| formula | space group | functional | formation energy [eV per atom] |
|---|---|---|---|
| triclinic Cd4Hg2MgZnTe8 | P1, no. 1 | DFT-HSE06 | -0.6 |